Calculated properties

- Y3C2 (P-3m1): r2SCAN resistivity at 300 K of a square wire 8 nm wide in r2SCAN, with any correction for spin-orbit coupling 53.9 μΩ cm, Drude lifetime of the electrons at 300 K in r2SCAN, with any correction for spin-orbit coupling 28.1 fs, phonon-limited resistivity at 77 K by Ziman's formula in r2SCAN, with any correction for spin-orbit coupling 4.71 μΩ cm, plasma energy in r2SCAN, with any correction for spin-orbit coupling 2.03 eV, rise of the phonon-limited resistivity with temperature at 300 K in r2SCAN, with any correction for spin-orbit coupling 0.408 % per K, ratio of the highest to the lowest resistivity by direction 10.02
- rhombohedral N8Sc3Ti5 (R-3m, No. 166), spin-orbit: if heavy: r2SCAN resistivity at 300 K of a square wire 8 nm wide in r2SCAN, with any correction for spin-orbit coupling 36.1 μΩ cm
- rhombohedral Ba2LiRh (R3m, No. 160): r2SCAN resistivity at 300 K of a square wire 8 nm wide in r2SCAN, with any correction for spin-orbit coupling 57.9 μΩ cm, Drude lifetime of the electrons at 300 K 20.8 fs, phonon-limited resistivity at 77 K by Ziman's formula in r2SCAN, with any correction for spin-orbit coupling 12.02 μΩ cm, plasma energy in r2SCAN 2.14 eV, rise of the phonon-limited resistivity with temperature at 300 K in r2SCAN, with any correction for spin-orbit coupling 0.341 % per K, ratio of the highest to the lowest resistivity by direction in r2SCAN, with any correction for spin-orbit coupling 1.46
- monoclinic As2MoTi (P2_1/m, No. 11), spin-orbit: if heavy: r2SCAN resistivity at 300 K of a square wire 8 nm wide in r2SCAN, with any correction for spin-orbit coupling 111.4 μΩ cm
- orthorhombic Al3Tm2 (Fdd2, No. 43): r2SCAN resistivity at 300 K of a square wire 8 nm wide in r2SCAN, with any correction for spin-orbit coupling 59.6 μΩ cm, Drude lifetime of the electrons at 300 K in r2SCAN, with any correction for spin-orbit coupling 9.7 fs, phonon-limited resistivity at 77 K by Ziman's formula in r2SCAN, with any correction for spin-orbit coupling 9.35 μΩ cm, plasma energy in r2SCAN, with any correction for spin-orbit coupling 2.94 eV, rise of the phonon-limited resistivity with temperature at 300 K in r2SCAN, with any correction for spin-orbit coupling 0.366 % per K, ratio of the highest to the lowest resistivity by direction 2.35
- orthorhombic Ga2Mg5 (Ibam, No. 72): r2SCAN resistivity at 300 K of a square wire 8 nm wide in r2SCAN, with any correction for spin-orbit coupling 31.6 μΩ cm, Drude lifetime of the electrons at 300 K in r2SCAN, with any correction for spin-orbit coupling 11.1 fs, phonon-limited resistivity at 77 K by Ziman's formula in r2SCAN, with any correction for spin-orbit coupling 2.73 μΩ cm, plasma energy in r2SCAN, with any correction for spin-orbit coupling 5.13 eV, rise of the phonon-limited resistivity with temperature at 300 K in r2SCAN, with any correction for spin-orbit coupling 0.361 % per K, ratio of the highest to the lowest resistivity by direction 1.13
- Ba2In7Ge (P4mm), spin-orbit: if heavy: r2SCAN resistivity at 300 K of a square wire 8 nm wide in r2SCAN, with any correction for spin-orbit coupling 51.2 μΩ cm
- orthorhombic GeSr4Zn3 (Amm2, No. 38), spin-orbit: if heavy: r2SCAN resistivity at 300 K of a square wire 8 nm wide in r2SCAN, with any correction for spin-orbit coupling 48.4 μΩ cm